Computed values

Q: What does a mean-field microkinetic model on RPBE//rev-vdW-DF2 (worse than guessing on published processes) give for thermal ALD of Mo on Mo(321) from MoCl4, then Si2H6 (doses: 10 Pa for 2 s then 100 Pa for 10 s, with 5 s purges) (remark: this model missed its lab check; every site acts as a step edge in the model; some by-products' volatility is assumed; self-limited growth, with solid Mo3Si favoured)?
A: The net Mo GPC at 100 °C is 8.3 atoms/nm² and the net Mo GPC at 200 °C is 6.4 atoms/nm².